At the PBEsol on r²SCAN geometries level, Hf_Nb in a-Ni60Nb40 (site average) (remark: not checked against measurements; a learned potential made the glass; only 2 sites gave a value) shows a substitution energy relative to bulk Hf and bulk Nb of -0.53 eV.
At the r2SCAN meta-GGA level, Nb_W in a-W4N (site average) (remark: not checked against measurements; a learned potential made the glass) shows a substitution energy relative to bulk Nb and bulk W of -0.37 eV.
At the rev-vdW-DF2 level, Pd-substituted C54-TiSi2(131) (one Ti site, 2.8 Å below the Si/Ti-terminated surface) (lattice parameters a < b < c) (remark: this method missed its lab check on pure metals) shows a formation energy of substitutional Pd on the Ti site (referenced to the elemental solids) of 1.42 eV and a ΔE_seg (this site minus the equivalent site at 4.6 Å depth) of 0.22 eV.
At the r2SCAN meta-GGA level, Mg_Ta in a-Ta39Al14N47 (site average) (remark: not checked against measurements; a learned potential made the glass) shows a substitution energy relative to bulk Mg and bulk Ta of 0.42 eV.
According to rev-vdW-DF2, S_Al in NiAl(100) (Al termination, depth 5.7 Å) (remark: this method missed its lab check on pure metals; the clean slab may be magnetic) has a S-for-Al substitutional energy with μ(S) = E(H2S, gas) − E(H2, gas) and μ(Al) = E(solid Al) per atom of 2.35 eV.
At the BEEF-vdW on rescaled rev-vdW-DF2 geometries level, the RuAl(110) slab with one Ag atom substituted at the Ru site 2.1 Å below its Al/Ru-terminated surface (remark: the same calculation in rev-vdW-DF2 missed its lab check on pure metals) shows a formation energy of substitutional Ag on the Ru site (referenced to the elemental solids) of 0.76 eV and a ΔE_seg (this site minus the equivalent site at 4.2 Å depth) of -0.09 eV.
At the r2SCAN meta-GGA level, Bi_Ta in a-TaC (site average) (remark: not checked against measurements; a learned potential made the glass) shows a substitution energy relative to bulk Bi and bulk Ta of 5.17 eV.
At the r2SCAN meta-GGA level, Ta_W in a-W36Si14N50 (site average) (remark: not checked against measurements; a learned potential made the glass) shows a substitution energy relative to bulk Ta and bulk W of -1.32 eV.